Formula & Method & Depth of the first electron [eV] & Relaxation energy of the first electron [eV] & Correlation energy U [eV] & Binding energy [eV] \\
\hline
threefold-coordinated oxygen vacancy in HfO$_2$ at Δμ(O) = −2 eV & HSE06 hybrid DFT & 2.10 & 1.28 & 0.515 & 0.000 \\